Ta3VC4 in Pm-3m by SevenNet-0 (machine-learned potential) → longitudinal speed of sound in a polycrystal 6.372 km/s, transverse speed of sound in a polycrystal 3.158 km/s, elastic Debye temperature 476.8 K